Q: What does rev-vdW-DF2 give for Cl substituting for O (next to 2 Bi and 2 In) in In2BiO5 [C2/c] (1 in 20) (remark: doubtful: the average over energy may be far from the value at the Fermi level itself, and can even change the other way)?
A: The density of states N(E) averaged over approximately E<sub>F</sub> ± 0.4 eV is 0.209 states/eV per atom.